Co₅Mg₃O₈ (P3m1) by MACE-MPA-0 (machine-learned potential) (remark: not the ground state; without LO-TO splitting) -> highest zone-center phonon frequency 549 cm⁻¹
Ba2TaRuO6 (P4/mmm) by MACE-MPA-0 (machine-learned potential) (remark: without LO-TO splitting) -> highest zone-center phonon frequency 615 cm⁻¹
Ga4TeSeS2 (P3m1), +2% uniaxial strain along [1-100] by PET-OMAD-S+D3(BJ) (machine-learned potential) (remark: without LO-TO splitting) -> highest zone-center phonon frequency 331 cm⁻¹
GaBPSb (Pmm2) by DFT-LDA (remark: without LO-TO splitting) -> highest zone-center phonon frequency 713 cm⁻¹
Cd₂STe (P3m1), (0001) biaxial strain, ε = +3% by DFT-LDA (remark: without LO-TO splitting) -> highest zone-center phonon frequency 259 cm⁻¹
PbSrPI (Pmm2) by rev-vdW-DF2 (remark: without LO-TO splitting) -> highest zone-center phonon frequency 267 cm⁻¹
CdMgPI (P3m1), (0001) biaxial strain, ε = +0.5% by PBEsol+D3(BJ) (remark: without LO-TO splitting) -> highest zone-center phonon frequency 403 cm⁻¹
Be3CaO4 (Amm2) by DFT (PBE) (remark: without LO-TO splitting) -> highest zone-center phonon frequency 979 cm⁻¹
PbTiO3 (P4mm), +3.6% biaxial strain in the (100) plane, other dimensions held by DFT-LDA (remark: without LO-TO splitting) -> highest zone-center phonon frequency 667 cm⁻¹ [observed: unstrained PbTiO3 (tetragonal, P4mm): highest zone-centre phonon 794 cm⁻¹ (single crystal, A1(LO3) mode, Raman)]
B2 ruthenium monosilicide by PET-MAD-S 1.6 (machine-learned potential) (remark: without LO-TO splitting) -> highest zone-center phonon frequency 246 cm⁻¹
CuNi2AuSn2 (P-3m1) by PET-OMat-S (machine-learned potential) (remark: without LO-TO splitting) -> highest zone-center phonon frequency 188 cm⁻¹
MnCoFe₂ (R3̄m) by PET-OMat-S (machine-learned potential) (remark: without LO-TO splitting) -> highest zone-center phonon frequency 270 cm⁻¹